First-principles data

WC gives selenium-site sulfur (SSe) in Sr<sub>3</sub>SeTe<sub>2</sub> in C2/m (sublattice concentration 1/5) (remark: doubtful: it includes the strain energy of another functional's geometry) an energy of substitution of -0.11 eV.
r2SCAN+SOC gives a neutral copper vacancy (VCu) in CuAu<sub>3</sub>La<sub>2</sub> in Pmm2 (supercell size: 24 atoms) a DOS near E<sub>F</sub> (about ±0.4 eV) of 0.673 states/eV per atom.
r²SCAN gives oxygen-site nitrogen (NO) (next to 1 Ga and 3 Sn) in GaSn<sub>2</sub>CuO<sub>4</sub> in C2/m (sublattice concentration 1/16) an energy of substitution of 3.41 eV.
GGA-PBEsol predicts that neutral antisite scandium on the antimony sublattice (ScSb) in ScSbO<sub>4</sub> in I4<sub>1</sub>md (24-atom cell, μ<sub>i</sub> = μ<sub>i</sub>(pure element)) has an E<sub>form</sub> of -1.79 eV.
optB88-vdW predicts that the (010) surface of Sr3In4Ga2 in C2/m (9.7 Å film) (remark: doubtful: it includes the strain energy of another functional's geometry) has a surface energy σ of 0.72 J/m².
GGA-PBEsol gives a neutral Ni-on-Mg antisite in SrMgNiGa in R3m (32-atom cell, from the pure elements) an E<sub>form</sub> of 0.16 eV.
r²SCAN gives the CrMoTa<sub>2</sub>N<sub>4</sub>(11-20) surface in P-6m2 (5.7 Å thick film) a mean nearest-neighbour (NN) spacing of 2.016 Å, a z<sub>max</sub> − z<sub>min</sub> of the slab's atomic positions of 4.672 Å and a minimum interatomic distance of 1.959 Å.
r²SCAN predicts that the (010) surface of SrSn2Te3 in C2/m (20.5 Å film) has an E<sub>vac</sub> − E<sub>CBM</sub> of 4.72 eV.
rVV10 gives V<sub>2</sub>MnS<sub>6</sub> in C2/m a lattice parameter a of 14.99 Å, a cell length b of 3.227 Å, a c-axis length of 7.037 Å, a density of 3.621 g cm⁻³, a mean nearest-neighbour (NN) spacing of 2.310 Å and a cell angle beta (conventional cell) of 109.8 °.
HSE06 gives a neutral scandium vacancy (VSc) in InSc<sub>2</sub>MgN in P4/mmm (supercell size: 30 atoms) a DOS near E<sub>F</sub> (about ±0.4 eV) of 0.246 states/eV per atom.
LDA gives the (110) surface of W3MoCr2 in P4/mmm (8.6 Å film) (remark: doubtful: it includes the strain energy of another functional's geometry) a surface energy σ of 3.47 J/m².
HSE12s gives copper-site gold (AuCu) (site 3 of 5) in Cu<sub>9</sub>Co<sub>4</sub>Ru in P-6m2 (11.1% Au doping) a DOS near E<sub>F</sub> (about ±0.4 eV) of 0.378 states/eV per atom, a spin polarization P close to the Fermi level of -36.58 %, a total spin magnetic moment of the cell of 10.67 μ_B and a maximum local spin moment of 2.341 μ_B.
r2SCAN+rVV10 gives the Al<sub>4</sub>Cu<sub>2</sub>Co(11-20) surface in R-3m (5.5 Å thick film) a DOS near E<sub>F</sub> (about ±0.2 eV) of 0.350 states/eV per atom and a maximum local spin moment of 1.721 μ_B.
GGA-PBEsol gives the SnCaS<sub>2</sub>(101) surface in P4/nmm (7.6 Å thick film) a surface energy σ of 0.64 J/m².
TPSS predicts that MgRh2 in Fd-3m has a heat of formation of -0.17 eV/atom.
LDA gives Mg13Co in C2/m a DOS near E<sub>F</sub> (about ±0.4 eV) of 0.413 states/eV per atom.